r²SCAN gives the N atom at the [1-210]-axis symmetric tilt grain boundary on the (10-12) plane of hcp Ru (most stable interstitial site, one solute atom per 0.69 nm²) (remark: this method missed its lab check) a segregation energy from an interstitial site in bulk Ru (negative if bound) of -1.08 eV.
r²SCAN predicts that interfacial C at coincident Ru(0001)/TaN(0001) (WC type, N-terminated) (substituting for Ru 0.3 Å from the interface plane, one solute atom per 1.01 nm², matched at 16:13 surface cells, rotated by 13.9°, TaN strained by 2.2% and 2.2%) (remark: not checked against measurements; an idealized interface, with no sites tried inside the TaN; the solute relaxes over 1 Å off that site) has a segregation energy from an interstitial site in bulk Ru (negative if bound) of -0.03 eV.
GGA-PBEsol gives N impurity at the Ru(0001)/Ti(0001) CSL interface (one solute atom per 1.01 nm², matched at 16:13 surface cells, rotated by 13.9°, Ti strained by 2.2% and 2.2%) (remark: not checked against measurements; an idealized interface, with no sites tried inside the Ti) a segregation energy from an interstitial site in bulk Ru (negative if bound) (most stable site) of -3.72 eV.
r²SCAN gives the Ru(0001)/bcc Ta(110) CSL heterointerface containing B (one solute atom per 0.76 nm², matched at 6:5 surface cells, rotated by 19.5°, Ta strained by 0.2% and -1.8%) (remark: not checked against measurements; an idealized interface, with no sites tried inside the Ta) a segregation energy from an interstitial site in bulk Ru (negative if bound) (most stable site) of -1.15 eV.
r²SCAN predicts that O at the coincidence interface of Ru(0001) with Ti-terminated TiN(111) (one solute atom per 1.01 nm², matched at 16:13 surface cells, rotated by 13.9°, TiN strained by 0.3% and 0.3%) (remark: not checked against measurements; an idealized interface, with no sites tried inside the TiN) has a segregation energy from an interstitial site in bulk Ru (negative if bound) (most stable site) of -3.74 eV.
r²SCAN gives interfacial C in the Ru(0001)/β-Si<sub>3</sub>N<sub>4</sub>(0001) coincidence-lattice supercell (one solute atom per 1.58 nm², matched at 25:3 surface cells, rotated by 30°, Si3N4 strained by 2.6% and 2.6%) (remark: not checked against measurements; an idealized interface, with no sites tried inside the Si3N4) a segregation energy from an interstitial site in bulk Ru (negative if bound) (most stable site) of -1.25 eV.
RPBE gives C at the coincidence interface of Ru(0001) with O-terminated α-quartz SiO2(0001) (one solute atom per 0.82 nm², matched at 13:4 surface cells, rotated by 13.9°, SiO2 strained by -0.9% and -0.9%) (remark: not checked against measurements; an idealized interface, with no sites tried inside the SiO2) a segregation energy from an interstitial site in bulk Ru (negative if bound) (most stable site) of -0.99 eV.
r²SCAN gives B at the coincidence interface of Ru(0001) with Si-terminated 3C-SiC(111) (most stable interstitial site, one solute atom per 0.76 nm², matched at 4:3 surface cells, rotated by 30°, SiC strained by 1.4% and 1.4%) (remark: not checked against measurements; an idealized interface, with no sites tried inside the SiC) a segregation energy from an interstitial site in bulk Ru (negative if bound) of -1.45 eV.